DFT results

Formula & Symmetry & Case & Functional & Remark & Result \\
\hline
C6H6 adsorbed on the Si-terminated Mo3Si(110) surface & - & - & detailed balance with unit sticking on optB88-vdW//rev-vdW-DF2 & the same calculation in rev-vdW-DF2 missed its lab check on binding energies & base-10 logarithm of the desorption rate constant in s⁻¹ at 200 °C 9.2; base-10 logarithm of the desorption rate constant in s⁻¹ at 300 °C 10.2; base-10 logarithm of the desorption rate constant in s⁻¹ at 400 °C 10.8 \\
β-silicon nitride & P6_3/m, hexagonal & arsenic interstitial & DFT-HSE06 & a lower state may be missing; the host's gap may be too narrow; this method missed its lab check & E(-/3-) - E_VBM 4.35 eV; E_CBM - E(-/3-) 1.41 eV \\
Cu(111) (clean surface) & - & reaction HfCp(NMe2)3 → Hf(C5H5)(NMe2)2* + NMe2* (HfCp(NMe2)3 = (cyclopentadienyl)tris(dimethylamido)hafnium) at a full inhibitor layer of 3-hexyne (bound by hexyne → C6H9* + ½ H2; 2.7 per nm²), less one molecule per cell,, slab cell with a surface area of 1.48 nm² & optB88-vdW//r2SCAN+rVV10 & not checked against measurements; the inhibitors move aside, over an unknown barrier & reaction energy with the products still adsorbed, referenced to the separated reactants 0.74 eV \\
HfO2, polar orthorhombic phase (Pca21) & - & (111) film, ε_biax = +1%, homogeneous ferroelectric switching, oxygen-crossing path, Pbcm intermediate structure & DFT-PBEsol & not checked against measurements & barrier height for polarization switching 179.5 meV per formula unit; ½ΔP on switching, c-axis component 69.0 μC/cm2 \\